Relaxed structures from a DFT study of B on C's site at the C core of the 90° Shockley partial in SiC (F-43m)

They can include metastable forms and reference structures, such as a clean host or a free molecule. Learned potentials proposed many of the starting structures, and made any amorphous part.

The defect in the dipole's cell (BC287Si288, charge -1), relaxed in r2SCAN:
576
Lattice="15.0888 -15.1411 0.0158 16.9147 15.1411 -0.0209 0 0 12.3218" pbc="T T T"
Si 17.458 -12.285 0.012
C 12.057 -10.412 0.011
Si 13.837 -9.778 0.01
C 8.443 -7.877 0.017
C 13.824 -7.882 0.007
Si 15.609 -7.254 0.006
C 15.644 -5.364 0.006
C 20.93 -5.38 0.004
Si 22.705 -4.777 0.017
Si 6.6 -4.694 0.011
Si 17.432 -4.734 0.002
C 22.76 -2.894 0.017
C 27.851 -2.918 0.01
C 6.524 -2.802 0.006
C 17.532 -2.847 0.002
Si 2.874 -2.195 0.012
Si 14.032 -2.198 0.002
C 2.617 -0.308 0.033
C 14.289 -0.315 0.003
Si 0.812 0.321 0.005
Si 6.05 0.362 0.017
C 16.277 2.21 -0.003
C 27.276 2.16 0.012
Si 18.082 2.84 -0.007
Si 29.045 2.83 -0.003
Si 12.824 2.897 -0.001
C 18.153 4.733 0
C 23.546 4.691 0.031
C 12.867 4.762 0.005
Si 25.351 5.332 0.003
Si 14.63 5.377 0.002
Si 19.952 5.353 0.003
C 9.341 7.239 -0.004
C 14.637 7.254 0.005
C 19.967 7.254 0.002
Si 11.106 7.85 0.019
Si 16.401 7.887 -0.001
Si 21.756 7.888 0.006
C 11.085 9.707 0.048
C 16.364 9.774 -0.004
C 21.731 9.791 -0.004
Si 12.827 10.356 0.006
Si 18.127 10.409 -0.007
C 18.032 12.299 -0.014
Si 14.473 12.908 -0.015
Si 24.534 -2.302 0.149
Si 10.912 0.5 0.137
Si 23.546 2.761 0.065
C 25.101 -0.487 0.646
Si 8.812 0.505 1.166
C 26.618 -0.491 1.342
C 9.409 -2.731 1.449
C 13.058 -12.934 1.55
C 14.741 -10.405 1.55
C 20.032 -10.367 1.53
Si 16.507 -9.77 1.548
C 11.13 -7.884 1.547
C 16.493 -7.884 1.545
C 21.777 -7.882 1.537
Si 12.93 -7.253 1.548
Si 23.548 -7.29 1.548
Si 18.264 -7.249 1.543
C 12.965 -5.352 1.548
C 18.293 -5.369 1.543
C 7.549 -5.294 1.548
Si 20.07 -4.751 1.543
Si 9.367 -4.66 1.508
Si 14.772 -4.729 1.546
C 20.151 -2.869 1.538
C 14.875 -2.837 1.548
Si 21.93 -2.269 1.546
Si 11.337 -2.151 1.526
Si 16.694 -2.204 1.54
C 22.168 -0.379 1.486
C 16.923 -0.318 1.531
Si 18.747 0.31 1.503
Si 30.182 0.312 1.517
C 3.262 2.229 1.534
C 13.646 2.218 1.54
C 18.956 2.2 1.53
C 8.448 2.319 1.466
Si 15.425 2.849 1.54
Si 20.795 2.804 1.532
Si 4.983 2.905 1.517
Si 10.2 2.946 1.524
C 15.495 4.736 1.541
C 20.845 4.712 1.544
C 26.244 4.669 1.539
C 10.22 4.794 1.538
Si 6.698 5.404 1.507
Si 11.99 5.379 1.544
Si 17.276 5.367 1.54
C 17.291 7.259 1.54
Si 13.749 7.872 1.546
Si 19.071 7.891 1.54
C 13.716 9.747 1.548
C 19.041 9.788 1.536
Si 15.463 10.395 1.537
Si 20.82 10.432 1.535
C 15.375 12.279 1.526
Si 17.111 12.93 1.525
C 16.895 14.822 1.522
Si 14.816 -12.295 1.552
Si 11.131 -9.804 1.552
Si 7.544 -7.229 1.559
C 23.544 -5.444 1.556
Si 25.293 -4.833 1.62
C 3.825 -2.812 1.556
Si 26.971 -2.33 1.559
Si 5.609 -2.143 1.569
C 5.337 -0.256 1.614
C 11.753 -0.3 1.589
Si 3.481 0.344 1.565
Si 13.497 0.327 1.558
Si 26.269 2.726 1.553
Si 22.653 5.332 1.567
C 11.991 7.24 1.556
C 22.666 7.257 1.55
C 25.266 -2.991 1.705
C 24.383 2.114 1.658
Si 23.921 0.233 1.872
C 9.09 -0.276 2.893
Si 8.6 -2.103 3.021
C 29.29 -0.336 3.017
Si 21.341 0.267 3.018
Si 27.414 0.263 2.968
Si 7.578 2.948 3.014
C 7.58 4.802 3.042
C 15.718 -12.926 3.091
Si 17.466 -12.285 3.094
C 12.052 -10.42 3.089
C 17.397 -10.402 3.087
Si 13.835 -9.782 3.088
Si 19.151 -9.759 3.081
C 8.442 -7.881 3.096
C 13.824 -7.886 3.086
C 19.133 -7.888 3.082
Si 15.609 -7.255 3.085
Si 20.897 -7.272 3.079
Si 10.236 -7.23 3.084
C 15.646 -5.366 3.084
C 20.905 -5.416 3.084
C 10.256 -5.301 3.071
Si 22.672 -4.843 3.089
Si 12.08 -4.704 3.087
Si 17.434 -4.734 3.082
Si 6.652 -4.636 3.094
C 22.677 -3.018 3.086
C 27.854 -2.907 3.105
C 12.162 -2.805 3.096
C 17.535 -2.848 3.08
C 6.646 -2.667 3.092
Si 2.868 -2.197 3.09
Si 14.022 -2.191 3.091
Si 19.328 -2.223 3.076
C 2.627 -0.306 3.089
C 14.289 -0.308 3.112
C 19.542 -0.334 3.056
Si 0.826 0.323 3.074
Si 10.862 0.346 3.091
Si 16.097 0.323 3.087
C 11.014 2.236 3.059
C 16.282 2.212 3.078
C 21.657 2.158 3.096
C 27.248 2.165 3.067
C 5.823 2.352 3.069
Si 18.086 2.841 3.073
Si 29.033 2.819 3.062
Si 12.79 2.853 3.075
C 12.847 4.732 3.082
C 18.158 4.736 3.078
C 23.545 4.686 3.128
Si 25.351 5.328 3.086
Si 9.343 5.4 3.072
Si 14.619 5.362 3.081
Si 19.957 5.358 3.082
C 14.63 7.243 3.084
C 9.339 7.252 3.081
C 19.976 7.266 3.08
Si 11.108 7.848 3.1
Si 16.397 7.882 3.081
Si 21.771 7.908 3.085
C 11.092 9.699 3.126
C 16.362 9.769 3.077
C 21.762 9.833 3.076
Si 12.828 10.357 3.094
Si 18.125 10.406 3.074
C 18.028 12.296 3.066
Si 14.468 12.916 3.058
Si 6.014 0.502 3.216
Si 23.533 2.758 3.185
Si 24.359 -2.346 3.259
C 23.842 -0.511 3.731
Si 8.106 0.511 4.251
C 22.302 -0.502 4.405
C 26.742 -0.38 4.547
C 8.438 2.32 4.549
C 13.041 -12.937 4.625
Si 14.809 -12.3 4.629
C 14.736 -10.409 4.629
C 20.03 -10.364 4.63
Si 11.149 -9.781 4.63
Si 16.504 -9.774 4.628
C 11.14 -7.871 4.623
C 16.489 -7.887 4.626
C 21.779 -7.881 4.62
Si 18.26 -7.254 4.623
Si 23.548 -7.282 4.636
Si 7.543 -7.23 4.637
Si 12.935 -7.248 4.625
C 12.971 -5.351 4.622
C 18.288 -5.376 4.623
C 23.545 -5.43 4.643
C 7.549 -5.298 4.633
Si 20.063 -4.765 4.623
Si 9.364 -4.662 4.623
Si 14.776 -4.729 4.624
C 20.136 -2.893 4.62
C 3.808 -2.831 4.625
C 14.883 -2.841 4.623
C 9.401 -2.733 4.619
Si 21.91 -2.328 4.612
Si 26.96 -2.272 4.631
Si 16.698 -2.204 4.62
Si 5.575 -2.144 4.629
C 16.932 -0.319 4.619
Si 3.419 0.335 4.648
Si 13.432 0.339 4.647
Si 18.738 0.315 4.602
Si 30.156 0.309 4.575
C 3.255 2.229 4.623
C 13.634 2.22 4.62
C 18.946 2.206 4.616
Si 15.422 2.846 4.617
Si 20.777 2.818 4.622
Si 26.34 2.806 4.637
Si 4.979 2.91 4.621
Si 10.194 2.901 4.597
C 15.493 4.734 4.621
C 20.839 4.722 4.626
C 26.28 4.714 4.622
C 10.216 4.766 4.608
Si 22.647 5.345 4.648
Si 6.7 5.402 4.593
Si 11.985 5.369 4.624
Si 17.275 5.365 4.62
C 11.989 7.232 4.635
C 17.29 7.256 4.62
C 22.663 7.265 4.629
Si 13.748 7.866 4.626
Si 19.07 7.886 4.62
C 13.719 9.739 4.627
C 19.037 9.781 4.614
Si 15.463 10.396 4.616
Si 20.815 10.423 4.615
C 15.373 12.285 4.604
Si 17.111 12.932 4.604
C 16.894 14.824 4.587
Si 25.302 -4.825 4.68
C 25.279 -2.974 4.733
Si 11.293 -2.154 4.651
C 5.164 -0.282 4.683
C 11.571 -0.269 4.694
C 24.559 2.145 4.735
Si 24.992 0.257 4.953
C 7.825 -0.284 5.961
Si 8.319 -2.137 6.093
C 19.622 -0.337 6.099
C 29.363 -0.339 6.128
Si 21.509 0.257 6.052
Si 27.565 0.262 6.086
C 21.691 2.16 6.136
C 5.874 2.256 6.145
Si 7.588 2.934 6.102
C 7.579 4.789 6.127
Si 9.345 5.387 6.147
C 18.032 12.298 6.147
Si 14.47 12.907 6.144
C 15.71 -12.926 6.172
Si 17.458 -12.285 6.173
C 12.055 -10.413 6.172
C 17.396 -10.397 6.169
Si 13.836 -9.778 6.171
Si 19.148 -9.742 6.163
C 8.443 -7.876 6.177
C 13.824 -7.882 6.168
C 19.137 -7.87 6.163
Si 15.609 -7.254 6.167
Si 20.908 -7.253 6.162
Si 10.241 -7.239 6.165
C 15.644 -5.364 6.166
C 20.928 -5.382 6.166
C 10.272 -5.326 6.151
Si 22.702 -4.784 6.183
Si 6.6 -4.693 6.172
Si 12.09 -4.715 6.162
Si 17.433 -4.733 6.164
C 22.754 -2.903 6.183
C 27.848 -2.918 6.166
C 6.524 -2.802 6.167
C 12.193 -2.823 6.161
C 17.536 -2.845 6.161
Si 2.875 -2.195 6.173
Si 14.032 -2.197 6.163
Si 19.337 -2.22 6.154
C 2.617 -0.308 6.195
C 14.288 -0.314 6.163
Si 0.811 0.322 6.167
Si 16.089 0.322 6.151
Si 6.051 0.362 6.178
C 16.276 2.211 6.158
C 27.27 2.16 6.167
C 11.07 2.345 6.153
Si 18.081 2.841 6.156
Si 23.55 2.764 6.223
Si 29.042 2.829 6.156
Si 12.824 2.898 6.16
C 18.153 4.734 6.161
C 23.547 4.693 6.183
C 12.867 4.763 6.165
Si 25.351 5.334 6.166
Si 14.63 5.377 6.163
Si 19.952 5.354 6.166
C 9.341 7.239 6.156
C 14.637 7.254 6.166
C 19.967 7.254 6.163
Si 11.106 7.849 6.176
Si 16.401 7.887 6.161
Si 21.756 7.889 6.168
C 11.084 9.706 6.201
C 16.364 9.774 6.157
C 21.731 9.792 6.158
Si 12.827 10.354 6.165
Si 18.127 10.409 6.154
Si 24.525 -2.322 6.329
Si 10.912 0.501 6.299
C 25.056 -0.495 6.751
Si 8.812 0.505 7.327
C 26.589 -0.494 7.477
C 9.409 -2.731 7.609
C 22.157 -0.387 7.641
C 8.448 2.318 7.627
C 13.053 -12.934 7.709
Si 14.813 -12.296 7.713
C 14.739 -10.406 7.71
C 20.031 -10.368 7.691
Si 11.131 -9.801 7.714
Si 16.506 -9.771 7.709
C 11.132 -7.883 7.708
C 16.491 -7.885 7.706
C 21.776 -7.885 7.698
Si 12.93 -7.253 7.709
Si 18.262 -7.251 7.705
Si 23.546 -7.294 7.71
Si 7.545 -7.229 7.72
C 23.542 -5.451 7.718
C 12.966 -5.351 7.708
C 18.291 -5.371 7.704
C 7.55 -5.294 7.708
Si 20.068 -4.752 7.708
Si 9.367 -4.66 7.669
Si 14.772 -4.729 7.707
C 20.146 -2.872 7.699
C 3.825 -2.812 7.717
C 14.876 -2.837 7.708
Si 21.925 -2.27 7.717
Si 26.959 -2.332 7.714
Si 11.337 -2.151 7.687
Si 16.696 -2.204 7.7
Si 5.61 -2.144 7.73
C 11.754 -0.299 7.75
C 16.927 -0.318 7.684
Si 3.481 0.344 7.726
Si 13.498 0.328 7.719
Si 18.756 0.309 7.659
Si 30.172 0.311 7.675
C 3.261 2.229 7.695
C 13.646 2.219 7.701
C 18.96 2.2 7.688
Si 26.262 2.732 7.711
Si 15.426 2.849 7.701
Si 20.801 2.8 7.697
Si 4.982 2.904 7.678
Si 10.2 2.946 7.685
C 15.495 4.736 7.703
C 20.848 4.71 7.703
C 26.248 4.675 7.699
C 10.22 4.794 7.699
Si 22.658 5.327 7.729
Si 6.697 5.402 7.668
Si 11.99 5.38 7.704
Si 17.276 5.367 7.702
C 11.99 7.24 7.715
C 17.291 7.259 7.702
C 22.668 7.255 7.71
Si 13.747 7.873 7.707
Si 19.072 7.89 7.702
C 13.715 9.748 7.708
C 19.041 9.787 7.697
Si 15.462 10.396 7.697
Si 20.821 10.431 7.697
C 15.372 12.28 7.685
Si 17.109 12.93 7.685
C 16.889 14.822 7.681
Si 25.294 -4.845 7.778
C 5.337 -0.257 7.775
C 24.395 2.137 7.791
C 25.27 -3.017 7.856
Si 23.932 0.239 8.036
C 9.09 -0.276 9.054
Si 27.391 0.265 9.134
C 17.395 -10.404 9.248
Si 13.834 -9.783 9.249
Si 19.149 -9.761 9.242
C 13.824 -7.887 9.247
C 19.13 -7.892 9.243
Si 15.608 -7.256 9.246
Si 20.894 -7.276 9.241
Si 10.237 -7.229 9.245
C 15.645 -5.367 9.245
C 20.899 -5.425 9.246
C 10.257 -5.3 9.232
Si 12.081 -4.703 9.248
Si 17.432 -4.735 9.244
C 22.664 -3.033 9.248
C 17.531 -2.85 9.24
Si 19.326 -2.222 9.239
Si 8.6 -2.103 9.182
C 2.625 -0.307 9.249
C 19.531 -0.335 9.21
C 29.28 -0.335 9.174
Si 0.822 0.322 9.233
Si 16.102 0.322 9.245
Si 21.347 0.259 9.189
C 11.014 2.236 9.22
C 16.284 2.211 9.238
C 27.241 2.167 9.227
C 5.822 2.351 9.23
Si 18.09 2.838 9.234
Si 29.027 2.818 9.223
Si 7.578 2.948 9.175
Si 12.79 2.854 9.236
C 12.847 4.733 9.243
C 18.159 4.735 9.239
C 7.58 4.8 9.203
Si 25.353 5.329 9.248
Si 9.343 5.399 9.234
Si 14.619 5.362 9.242
Si 19.959 5.356 9.243
C 9.339 7.25 9.242
C 14.629 7.244 9.245
C 19.977 7.265 9.241
Si 16.396 7.882 9.241
Si 21.772 7.905 9.246
C 16.36 9.77 9.238
C 21.762 9.831 9.237
Si 18.123 10.406 9.235
C 18.027 12.296 9.226
Si 14.463 12.918 9.217
C 15.715 -12.927 9.251
Si 17.464 -12.287 9.254
C 12.052 -10.42 9.25
C 8.443 -7.879 9.257
Si 22.666 -4.846 9.252
Si 6.652 -4.636 9.255
C 27.85 -2.904 9.261
C 12.163 -2.805 9.257
C 6.646 -2.668 9.253
Si 2.866 -2.198 9.25
Si 14.023 -2.191 9.251
C 14.292 -0.308 9.272
Si 10.863 0.347 9.252
C 21.663 2.157 9.256
Si 23.548 2.738 9.345
C 23.549 4.681 9.289
Si 11.108 7.846 9.261
C 11.093 9.693 9.286
Si 12.825 10.36 9.254
Si 24.363 -2.347 9.408
Si 6.014 0.501 9.377
B 23.767 -0.482 9.943
Si 8.106 0.511 10.412
C 22.198 -0.493 10.622
C 26.762 -0.38 10.73
Si 30.152 0.308 10.734
C 8.438 2.32 10.71
C 16.892 14.824 10.746
C 13.039 -12.938 10.785
Si 14.807 -12.301 10.79
C 14.735 -10.41 10.79
C 20.03 -10.364 10.791
Si 11.151 -9.777 10.791
Si 16.503 -9.775 10.789
C 11.143 -7.868 10.785
C 16.488 -7.889 10.787
C 21.778 -7.882 10.782
Si 18.258 -7.255 10.783
Si 23.548 -7.282 10.798
Si 7.543 -7.231 10.798
Si 12.936 -7.247 10.786
C 12.972 -5.351 10.783
C 18.284 -5.38 10.785
C 23.546 -5.432 10.804
C 7.549 -5.298 10.794
Si 20.059 -4.766 10.783
Si 25.305 -4.827 10.843
Si 9.364 -4.662 10.784
Si 14.775 -4.73 10.785
C 20.128 -2.901 10.783
C 3.807 -2.831 10.785
C 14.882 -2.841 10.785
C 9.401 -2.733 10.78
Si 21.903 -2.313 10.767
Si 26.96 -2.271 10.795
Si 11.294 -2.154 10.812
Si 16.697 -2.205 10.781
Si 5.574 -2.145 10.79
C 5.163 -0.282 10.843
C 16.931 -0.32 10.781
Si 3.418 0.335 10.808
Si 13.434 0.339 10.808
Si 18.738 0.31 10.762
C 3.254 2.229 10.784
C 13.635 2.22 10.781
C 18.949 2.203 10.777
Si 15.424 2.845 10.777
Si 20.782 2.814 10.779
Si 26.342 2.815 10.806
Si 4.978 2.91 10.781
Si 10.194 2.901 10.759
C 15.493 4.734 10.781
C 20.84 4.721 10.787
C 26.288 4.723 10.783
C 10.216 4.765 10.769
Si 22.649 5.339 10.807
Si 6.699 5.401 10.754
Si 11.984 5.369 10.786
Si 17.276 5.363 10.779
C 11.988 7.233 10.798
C 17.29 7.255 10.78
C 22.664 7.262 10.791
Si 13.747 7.867 10.787
Si 19.07 7.886 10.78
C 13.717 9.741 10.788
C 19.037 9.78 10.775
Si 15.461 10.397 10.776
Si 20.815 10.422 10.775
C 15.371 12.286 10.764
Si 17.109 12.932 10.764
C 25.292 -2.992 10.895
C 11.572 -0.269 10.855
C 24.578 2.178 10.922
Si 25.012 0.27 11.165
C 7.825 -0.284 12.122
Si 21.472 0.25 12.209
C 15.71 -12.926 12.333
C 17.396 -10.397 12.33
Si 19.149 -9.742 12.324
C 19.138 -7.869 12.324
Si 20.909 -7.251 12.322
Si 10.241 -7.239 12.325
C 10.271 -5.326 12.312
Si 12.09 -4.715 12.323
C 12.193 -2.823 12.322
Si 19.333 -2.221 12.313
Si 8.319 -2.137 12.254
C 19.601 -0.337 12.279
C 29.376 -0.339 12.296
Si 16.09 0.321 12.313
Si 27.581 0.262 12.254
C 21.685 2.158 12.302
C 5.874 2.256 12.306
C 11.071 2.345 12.314
Si 7.588 2.934 12.263
C 7.579 4.789 12.289
Si 9.345 5.387 12.308
